Calculated properties

PBEsol+DMFT run on Sc2CrMnCSi2 [Cm], Cm order with 100% unlike pairs finished: largest persistent d-electron local moment in the paramagnet = 0.690 μB, highest instantaneous on-site magnetic moment of the d electrons = 2.079 μB, mass enhancement factor = 1.518
PBEsol+DMFT run on Au5Cr [Pm, #6] finished: largest persistent d-electron local moment in the paramagnet = 4.426 μB, highest instantaneous on-site magnetic moment of the d electrons = 4.497 μB
PBEsol+DMFT run on NiRh3 [P6_3/mmc, #194] finished: largest persistent d-electron local moment in the paramagnet = 0.311 μB, highest instantaneous on-site magnetic moment of the d electrons = 1.304 μB, mass enhancement factor = 1.491
PBEsol+DMFT run on Ni3Fe [I4/mmm, #139] finished: largest persistent d-electron local moment in the paramagnet = 2.402 μB, highest instantaneous on-site magnetic moment of the d electrons = 2.671 μB
PBEsol+DMFT run on Ti2Ir2Zn [P4/mbm], on the lattice of Hf2Ir2Zn finished: largest persistent d-electron local moment in the paramagnet = 0.144 μB, highest instantaneous on-site magnetic moment of the d electrons = 1.578 μB, mass enhancement factor = 1.129
PBEsol+DMFT run on Ti6N6TeS2 [P-31m, #162], lattice fixed to that of Zr6N6TeS2 finished: largest persistent d-electron local moment in the paramagnet = 0.000 μB, highest instantaneous on-site magnetic moment of the d electrons = 1.326 μB, mass enhancement factor = 1.075
PBEsol+DMFT run on NbFeBC [P4/nmm] finished: largest persistent d-electron local moment in the paramagnet = 0.884 μB, highest instantaneous on-site magnetic moment of the d electrons = 1.900 μB, mass enhancement factor = 2.049
PBEsol+DMFT run on VMnFeGa [P-43m] finished: largest persistent d-electron local moment in the paramagnet = 1.908 μB, highest instantaneous on-site magnetic moment of the d electrons = 2.719 μB, mass enhancement factor = 2.548
PBEsol+DMFT run on Mn2YBaO6 [P4/mmm, #123] finished: largest persistent d-electron local moment in the paramagnet = 3.368 μB, highest instantaneous on-site magnetic moment of the d electrons = 3.551 μB
PBEsol+DMFT run on Ti3Sn [Pm-3m] finished: largest persistent d-electron local moment in the paramagnet = 0.370 μB, highest instantaneous on-site magnetic moment of the d electrons = 1.698 μB, mass enhancement factor = 1.345
PBEsol+DMFT run on Ta2FeSi2 [P4/mbm] finished: largest persistent d-electron local moment in the paramagnet = 0.125 μB, highest instantaneous on-site magnetic moment of the d electrons = 1.692 μB, mass enhancement factor = 1.101
PBEsol+DMFT run on MnB4 [Immm] finished: largest persistent d-electron local moment in the paramagnet = 0.447 μB, highest instantaneous on-site magnetic moment of the d electrons = 1.796 μB, mass enhancement factor = 1.952
PBEsol+DMFT run on TiSnSe4 [Imm2] finished: largest persistent d-electron local moment in the paramagnet = 0.000 μB, highest instantaneous on-site magnetic moment of the d electrons = 1.512 μB
PBEsol+DMFT run on Al3MnNi2Y3 [P-62m, #189] finished: largest persistent d-electron local moment in the paramagnet = 2.708 μB, highest instantaneous on-site magnetic moment of the d electrons = 3.039 μB
PBEsol+DMFT run on Co5Pt6Si [Cmmm, #65] finished: largest persistent d-electron local moment in the paramagnet = 1.633 μB, highest instantaneous on-site magnetic moment of the d electrons = 1.913 μB, mass enhancement factor = 4.178
PBEsol+DMFT run on GaCo2Mn4Si [P-4m2, #115], +1.2% biaxial strain parallel to (001) finished: largest persistent d-electron local moment in the paramagnet = 2.733 μB, highest instantaneous on-site magnetic moment of the d electrons = 3.081 μB